Computed values

Compound	Symmetry	Case	Method	Remark	Result
rhombohedral Ba2PtNi(11-20) surface	R3m, No. 160	6.5 Å thick film	r2SCAN meta-GGA	-	electronic DOS in a window of about ±0.2 eV centered on the Fermi energy 0.622 states/eV per atom; DOS spin polarization near EF -10.38 %; largest local magnetic moment (spin contribution) 0.639 Bohr magnetons
tetragonal Ba2Pt2InPbGe4	P4mm, No. 99	-	MACE-MPA-0 (machine-learned potential)	-	V/N 25 Å³/atom
KNaTa2O6	Amm2	-	HSE06 hybrid DFT	-	calculated largest energy gap near the Fermi level 3.641 eV; calculated gap between the highest occupied and lowest unoccupied levels 3.641 eV
trigonal Mg2In7(0001) surface	P-31m, No. 162	21.9 Å thick film	HISS	doubtful: the k-mesh, or the interpolation on it, may be too coarse	work function Φ 4.1 eV
trigonal W3VS4Te4	P3m1, No. 156	arsenic substitutional on tellurium (As(Te)) (site 2 of 4), site fraction 1/16	MGGAC	-	electronic DOS in a window of about ±0.4 eV centered on the Fermi energy 0.168 states/eV per atom; DOS spin polarization near EF -26.20 %; net μ_spin per cell 4.763 Bohr magnetons; largest local magnetic moment (spin contribution) 1.250 Bohr magnetons
tetragonal CaScTaIr2	I-4m2, No. 119	-	PET-MAD-S 1.6 (machine-learned potential)	without LO-TO splitting	top zone-centre optical mode 272 cm-1
monoclinic Fe3Co4Ni5	P2/m, No. 10	platinum substitutional on nickel (PtNi) (site 1 of 3), site fraction 1/10	MACE-MPA-0 (machine-learned potential)	-	substitution energy -0.2 eV
RbZnInAs2	C2/m	-	r2SCAN meta-GGA	-	heat of formation -0.5 eV/atom
trigonal Ag2Al7	P-31m, No. 162	-	DFT (PBEsol)	without LO-TO splitting	top zone-centre optical mode 311 cm-1
tetragonal Ti2TaSn	P4_2/mmc, No. 131	neutral titanium-on-tantalum antisite (TiTa), 32 atoms per supercell, pure elements as reference	OFR2	doubtful: it includes the strain energy of another functional's geometry	defect formation energy -0.5 eV
orthorhombic TiTaB3	Cmcm, No. 63	neutral tantalum-on-titanium antisite (TaTi), supercell of 50 atoms	r2SCAN+SOC	-	electronic DOS in a window of about ±0.4 eV centered on the Fermi energy 0.189 states/eV per atom
L12 VRh3	-	zirconium substitutional on vanadium (Zr(V)), site fraction 1/8	PET-OMat-S (machine-learned potential)	-	substitution energy -1.1 eV
Ta2RuNiSn2	I-42d	-	DFT (PBEsol)	-	heat of formation -0.3 eV/atom
tetragonal VCo3Si5	I-4m2, No. 119	neutral interstitial oxygen atom (O(i)), 36 atoms per supercell, pure elements as reference	r2SCAN meta-GGA	-	defect formation energy -1.0 eV
Y4GaN3	P63/mmc	neutral Y vacancy (6-fold site), 48-atom cell	DFT (PBEsol)	doubtful	electronic DOS in a window of about ±0.4 eV centered on the Fermi energy 0.324 states/eV per atom
trigonal Cd2HgSSe2(11-20) surface	P3m1, No. 156	6.4 Å thick film	HSE06 hybrid DFT	-	E_surf 0.3 J m-2
monoclinic NbAs2(100) surface	C2/m, No. 12	8.1 Å thick film	DFT-LDA	-	work function Φ 4.9 eV
tetragonal Ba2Sr2Au2O	I4/mmm, No. 139	-	revTPSS	-	electronic DOS in a window of about ±0.4 eV centered on the Fermi energy 0.638 states/eV per atom
triclinic NbVO5	P-1, No. 2	-	r2SCAN+rVV10	-	calculated E_gap 1.9 eV
Ti2VFe	P4/mmm	-	DFT (PBEsol)	-	a-axis lattice constant 2.930 Å; c-axis lattice parameter 6.297 Å; mass density 6.222 g/cc; average nearest-neighbor distance ⟨dNN⟩ 2.568 Å; shortest interatomic distance 2.533 Å
tetragonal HfTaGe	I4/mmm, No. 139	-	MACE-MPA-0 (machine-learned potential)	-	heat of formation -0.5 eV/atom
tetragonal In3GaAs3P	P4/mmm, No. 123	-	r2SCAN meta-GGA	-	a-axis lattice constant 3.938 Å; c-axis lattice parameter 11.09 Å; mass density 6.466 g/cc; average nearest-neighbor distance ⟨dNN⟩ 2.714 Å; average bond length from Ga to its 6 closest atoms 2.740 Å
RbAuS2	Cmcm	-	HSE06 hybrid DFT	-	a-axis lattice constant 5.742 Å; b 13.98 Å; c-axis lattice parameter 6.982 Å; mass density 4.108 g/cc; average nearest-neighbor distance ⟨dNN⟩ 2.616 Å; shortest interatomic distance 2.344 Å
tetragonal Co4Ni5(100) surface	I4/mmm, No. 139	7.4 Å thick film	DFT (PBEsol)	-	work function Φ 4.6 eV
rhombohedral ordered InP0.6As0.4(11-20) surface	R-3m, No. 166	7.8 Å thick film	r2SCAN meta-GGA	-	average nearest-neighbor distance ⟨dNN⟩ 2.640 Å; vertical distance between the film's topmost and bottommost nuclei 6.227 Å; shortest interatomic distance 2.604 Å
tetragonal Y4InSe3(100) surface	I4/mmm, No. 139	8.7 Å thick film	r2SCAN+rVV10	-	work function Φ 3.3 eV
tetragonal Ag5SF4(100) surface	I4/m, No. 87	7.8 Å thick film	vdW-DF-cx	-	work function Φ 5.6 eV
LaCrS3	Pnma	(001) surface, 6.5 Å film	PBEsol+SOC	-	magnetic moment 0.6 μB/atom
Rh2PdZn3	P4/mmm	-	DFT (PBEsol)	-	second-order elastic constant C33 254.6 GPa; second-order elastic constant C44 107.3 GPa; Poisson's ratio (Voigt–Reuss–Hill average) 0.319; isotropic aggregate VP 5.256 km/s; speed of sound (shear waves, polycrystal) 2.708 km/s; Debye temperature from elastic wave velocities 381.1 K
wurtz-stannite Ag2CdSiS4	-	tungsten substitutional on cadmium (WCd), site fraction 1/4	HSE06 hybrid DFT	-	a-axis lattice constant 7.552 Å; b 7.143 Å; c-axis lattice parameter 6.544 Å; average of the 4 shortest interatomic distances from the doping site 2.375 Å; volume change per atom -2.006 %
HgBi2	P-3m1	(10-10) surface, 15.6 Å film	HSE06 hybrid DFT	-	calculated E_gap 0.0 eV
orthorhombic Ca2MgSbBi	Cmc2_1, No. 36	-	N12-SX	-	calculated Eg^dir 0.992 eV; hole effective mass (harmonic mean over directions) 0.179 m0